Computed values

Formula  Symmetry  System  expt.  Theory  Remark  Result
Ca6MgPd2  Immm  -  -  Meep, on r²SCAN  -  wire-grid PER at 193 nm 3.3 dB; WGP transmission T (λ = 193 nm) 16 %
monoclinic PdTi₃O₇  P2₁/m, no. 11  -  -  HSE06 hybrid DFT  -  magnetic moment per atom 0.00 μB/atom
rhombohedral FeVO₃  R32, no. 155  -  FeVO3 (phase not stated): saturation moment per atom = 0.03 μB (4.2 K, at 11 kG, weak net moment, vibrating coil magnetometer)  r²SCAN+U  the magnetic order is undecided  magnetic moment per atom 0.60 μB/atom
tetragonal Na₂HgSiO₄  I4̄2m, no. 121  -  -  r2SCAN meta-GGA  -  magnetic moment per atom 0.00 μB/atom
trigonal Li₅Cu₂Si₂  P3̄m1, no. 164  spin-orbit: if heavy  -  r2SCAN meta-GGA  -  minimum over directions of the phonon-limited resistivity ρ at 300 K (r2SCAN, with SOC correction if any) 6.23 micro-ohm cm; resistivity anisotropy ρ_max/ρ_min (r2SCAN, with any spin-orbit correction) 19.32; electron-phonon resistivity at 77 K in the Ziman approximation 0.90 micro-ohm cm; (1/ρ)(dρ/dT) of the phonon-limited resistivity at 300 K in r2SCAN with any SOC correction 0.410 % per K; r2SCAN Drude scattering time τ of electrons at 300 K, including any SOC correction 25.1 fs; plasma frequency (r2SCAN, with any SOC correction) 4.63 eV
cubic MgNi₂Al  Fm3̄m, no. 225  -  -  r2SCAN meta-GGA  -  formation energy from the elements -0.40 eV atom⁻¹
SiC  P-3m1  -  SiC (phase not stated): band gap = 3.0 eV (298 K)  DD-RSH-CAM  -  calculated E_gap 2.21 eV
cubic Ti₆CoIr  Pm3̄, no. 200  -  -  r2SCAN meta-GGA  -  density 7.30 g/cm3; atomisation energy per atom 5.33 eV atom⁻¹; electronic density of states at the Fermi level N(E_F) 0.873 per eV per atom
orthorhombic In₄Bi₃(100) surface  Cmcm, no. 63  -  -  r²SCAN+rVV10  -  WF 4.27 eV
orthorhombic Sc₃O₄(010) surface  Cmmm, no. 65  -  -  r2SCAN meta-GGA  -  surface energy per unit area 1.03 J/m²
hexagonal TiMoN₂(101̄2) surface  P6₃/mmc, no. 194  -  -  r2SCAN meta-GGA  -  WF 4.18 eV
BaReOs3Si4  P1  -  -  r²SCAN, with independent particles  -  optical constant k of the film at 193 nm 2.01; real part of the film's complex refractive index at 193 nm 2.00; thickness needed to block 193 nm light to OD 3 52 nm
monoclinic La₂Ti₂O₇  -  -  optical gap = 4.0 eV  HSE06 hybrid DFT  -  calculated lowest direct bandgap 4.50 eV
AgHg2GaS4  I-42m  -  -  r²SCAN+rVV10  -  volume 23.4 Å3/atom
orthorhombic CaTm₅MgS₈  Immm, no. 71  -  -  DFT (PBEsol)  -  Hubbard-I promotion energy of an f electron into empty conduction states 5.8 eV
ZnInGaO4  Imma  carriers: electrons  -  HSE06 hybrid DFT  or more  minimum vertical separation between the two lowest conduction bands near the CBM (HSE06) 3 eV
high-pressure delta-V₂O₅  -  temperature: 900, bands: hse06, carriers: electrons, doping: 19  -  r²SCAN's bands fitted to HSE06's (with spin-orbit coupling)  -  E_g used (HSE06+SOC) 2.63 eV
trigonal ordered Mg₀.₇₅Cd₀.₂₅Po  P3̄m1, no. 164  -  -  r²SCAN+rVV10  -  magnetic moment per atom 0.00 μB/atom
hexagonal Ga₂MoS₂  P6₃/mmc, no. 194  -  -  r2SCAN meta-GGA  -  transport spin polarisation P_t (negative for minority spin) 0.00 %; ω_p,min over all directions 4.12 eV; largest principal value of the plasma frequency tensor 6.26 eV; ρ_0λ 13.8 10⁻¹⁶ Ω m²; product of bulk resistivity and mean free path along the most favourable axis 12.4 10⁻¹⁶ Ω m²; ρ_0λ along the worst transport axis 17.9 10⁻¹⁶ Ω m²
orthorhombic KPbAs  Pnma, no. 62  -  -  r²SCAN+rVV10  -  shear modulus 8 GPa; tensile modulus 21 GPa
cubic TlBiSe₂  Fd3̄m, no. 227  -  -  r2SCAN meta-GGA  -  volume 29.9 Å3/atom
triclinic Ag₂InGaTe₃Se(11̄1) surface  P1, no. 1  -  -  r2SCAN meta-GGA  -  surface energy per unit area 0.28 J/m²
FeO2  P42/mnm  -  -  r2SCAN meta-GGA  -  magnetic moment per atom 0.00 μB/atom
tetragonal TlYTe₄  P4/mcc, no. 124  -  -  G0W0 from r²SCAN  -  G₀W₀ conduction-band complexity factor 9.3; m_e* (G0W0, lightest direction) 0.32 m_0; largest principal electron effective mass (G₀W₀) 1.22 m_0; assured n-type complexity factor calculated with G0W0 9.3; assured G0W0 electron DOS effective mass 1.89 m_0
rhombohedral PbBiAsF₂  R3m, no. 160  -  -  rev-vdW-DF2  without spin-orbit coupling  calculated E_gap 0.00 eV
Ga2Se3  C2/m  (20-1) surface  -  r2SCAN meta-GGA  -  ionisation energy 5.78 eV
tetragonal La₂NiBi₆  P4̄m2, no. 115  -  -  DFT (PBEsol)  -  magnetic moment per atom 0.00 μB/atom
orthorhombic Ag₂CuPSe₄  Pmn2₁, no. 31  -  -  HSE06 hybrid DFT  -  HSE06 frequency of the strongest IR mode 388 cm^-1; HSE06 I_IR of the most intense line 280 km/mol per formula unit; total IR intensity per unit volume (HSE06) 5.22 km/mol per Å³; relative contribution of the most intense peak to the total infrared intensity at the HSE06 level 28 %; highest Γ-point phonon frequency without LO–TO splitting (HSE06) 434 cm^-1
hexagonal Ta₅Ga₃C(213̄0) surface  P6₃/mcm, no. 193  -  -  r2SCAN meta-GGA  -  surface energy per unit area 2.49 J/m²
hexagonal Mg₂HfB₆  P6/mmm, no. 191  -  -  r2SCAN meta-GGA  -  volume 9.7 Å3/atom
LaBi3Ge3Se3S9  Cc  -  -  HSE06 hybrid DFT  -  calculated E_gap 2.39 eV
MgZn2Sb3  P21/c  -  -  HSE06 hybrid DFT  -  calculated lowest direct bandgap 0.91 eV